Calculated properties

pyrochlore Lu2Ge2O7 in Fd-3m by DFT-r2SCAN -> hydrogenic donor binding energy 17.36 meV, hydrogenic donor radius 22.5 Å, static permittivity εs in the screened Coulomb potential of a point charge 18.4
ScInO3 in R3c by DFT-r2SCAN -> hydrogenic donor binding energy 29.12 meV, hydrogenic donor radius 15.8 Å, static permittivity εs in the screened Coulomb potential of a point charge 15.5
Rb2Pb(SeO3)2 in R-3m by DFT-r2SCAN -> hydrogenic donor binding energy 69.62 meV, hydrogenic donor radius 8.7 Å, static permittivity εs in the screened Coulomb potential of a point charge 13.1
RbYO2 in R-3m by DFT-r2SCAN -> hydrogenic donor binding energy 74.68 meV, hydrogenic donor radius 7.1 Å, static permittivity εs in the screened Coulomb potential of a point charge 13.8
tetragonal MgH2 by DFT-r2SCAN -> hydrogenic donor binding energy 101.61 meV, hydrogenic donor radius 7.6 Å, static permittivity εs in the screened Coulomb potential of a point charge 9.2
α-NaAlO2 by DFT-r2SCAN -> hydrogenic donor binding energy 128.93 meV, hydrogenic donor radius 7.3 Å, static permittivity εs in the screened Coulomb potential of a point charge 7.8
alpha-LiAlO2 by DFT-r2SCAN -> hydrogenic donor binding energy 91.38 meV, hydrogenic donor radius 7.2 Å, static permittivity εs in the screened Coulomb potential of a point charge 11.0
CsScH2As2O8 in P-1 by DFT-r2SCAN -> hydrogenic donor binding energy 164.51 meV, hydrogenic donor radius 5.6 Å, static permittivity εs in the screened Coulomb potential of a point charge 8.8
NaLuO2 in C2/c by DFT-r2SCAN -> hydrogenic donor binding energy 39.20 meV, hydrogenic donor radius 13.1 Å, static permittivity εs in the screened Coulomb potential of a point charge 13.9
ordered Mg0.8Zn0.2O in I4/m by DFT-r2SCAN -> hydrogenic donor binding energy 46.92 meV, hydrogenic donor radius 12.9 Å, static permittivity εs in the screened Coulomb potential of a point charge 11.7
monoclinic Li2SnO3 by DFT-r2SCAN -> hydrogenic donor binding energy 26.18 meV, hydrogenic donor radius 14.3 Å, static permittivity εs in the screened Coulomb potential of a point charge 19.0
LiMg6Zn2ScO10 in C2/m by DFT-r2SCAN -> hydrogenic donor binding energy 31.64 meV, hydrogenic donor radius 15.5 Å, static permittivity εs in the screened Coulomb potential of a point charge 14.5
Mg3Zn4Ge4TeO18 in P3 by DFT-r2SCAN -> hydrogenic donor binding energy 34.35 meV, hydrogenic donor radius 16.8 Å, static permittivity εs in the screened Coulomb potential of a point charge 12.3
cubic perovskite RbCaH3 by DFT-r2SCAN -> hydrogenic donor binding energy 112.71 meV, hydrogenic donor radius 6.7 Å, static permittivity εs in the screened Coulomb potential of a point charge 9.7
double perovskite Ba2ScSbO6 by DFT-r2SCAN -> hydrogenic donor binding energy 28.25 meV, hydrogenic donor radius 12.4 Å, static permittivity εs in the screened Coulomb potential of a point charge 20.2
α-GaO(OH) by DFT-r2SCAN -> hydrogenic donor binding energy 54.26 meV, hydrogenic donor radius 13.2 Å, static permittivity εs in the screened Coulomb potential of a point charge 10.0
Rb2ScInO4 in P-3m1 by DFT-r2SCAN -> hydrogenic donor binding energy 55.96 meV, hydrogenic donor radius 9.3 Å, static permittivity εs in the screened Coulomb potential of a point charge 13.9
YSb2O4Cl in P4/mmm by DFT-r2SCAN -> hydrogenic donor binding energy 3.30 meV, hydrogenic donor radius 56.6 Å, static permittivity εs in the screened Coulomb potential of a point charge 39.6
LuO(OH) in Pmn2_1 by DFT-r2SCAN -> hydrogenic donor binding energy 61.17 meV, hydrogenic donor radius 10.1 Å, static permittivity εs in the screened Coulomb potential of a point charge 11.6
PbGe(BO3)2 in R-3 by DFT-PBEsol -> hydrogenic donor binding energy 47.92 meV, hydrogenic donor radius 9.6 Å, hydrogenic acceptor ionization energy EA 217.79 meV, aB* of a hydrogen-like acceptor 2.4 Å, static permittivity εs in the screened Coulomb potential of a point charge 16.1
ordered AgGaTe1.2S0.8 in P2 by r2SCAN+rVV10 -> hydrogenic donor binding energy 12.30 meV, hydrogenic donor radius 51.3 Å, static permittivity εs in the screened Coulomb potential of a point charge 11.4
Zn3(PO4)2 in P-1 by DFT-r2SCAN -> hydrogenic donor binding energy 76.03 meV, hydrogenic donor radius 8.8 Å, static permittivity εs in the screened Coulomb potential of a point charge 11.5
Ba3Cd2Zn4O9 in C2/m by DFT-r2SCAN -> hydrogenic donor binding energy 4.22 meV, hydrogenic donor radius 47.2 Å, static permittivity εs in the screened Coulomb potential of a point charge 37.4
Li2ZnH4 in Fd-3m by DFT-r2SCAN -> hydrogenic donor binding energy 46.92 meV, hydrogenic donor radius 15.1 Å, static permittivity εs in the screened Coulomb potential of a point charge 10.2
Zn3(BO3)(PO4) in Cm by DFT-PBEsol -> hydrogenic donor binding energy 83.49 meV, hydrogenic donor radius 8.7 Å, static permittivity εs in the screened Coulomb potential of a point charge 10.3
Sr2CaTeO6 in C2/m by DFT-r2SCAN -> hydrogenic donor binding energy 56.98 meV, hydrogenic donor radius 9.2 Å, static permittivity εs in the screened Coulomb potential of a point charge 14.0
LaGeBO5 stillwellite in P3_1 by DFT-r2SCAN -> hydrogenic donor binding energy 103.74 meV, hydrogenic donor radius 6.3 Å, static permittivity εs in the screened Coulomb potential of a point charge 11.5
Sr2MgO2Cl2 in I4/mmm by DFT-r2SCAN -> hydrogenic donor binding energy 121.90 meV, hydrogenic donor radius 6.5 Å, static permittivity εs in the screened Coulomb potential of a point charge 9.6
ZrSn3O8 in P2 by DFT-r2SCAN -> hydrogenic donor binding energy 26.85 meV, hydrogenic donor radius 18.4 Å, static permittivity εs in the screened Coulomb potential of a point charge 14.4
Li2RaBaH6 in P4/mmm by DFT-r2SCAN -> hydrogenic donor binding energy 28.91 meV, hydrogenic donor radius 18.1 Å, static permittivity εs in the screened Coulomb potential of a point charge 13.7
spinel CdIn2O4 in Fd-3m by DFT-r2SCAN -> hydrogenic donor binding energy 29.67 meV, hydrogenic donor radius 23.4 Å, static permittivity εs in the screened Coulomb potential of a point charge 10.3
Ba2CdO2Br2 in C2/m by r2SCAN+rVV10 -> hydrogenic donor binding energy 90.69 meV, hydrogenic donor radius 8.8 Å, static permittivity εs in the screened Coulomb potential of a point charge 9.7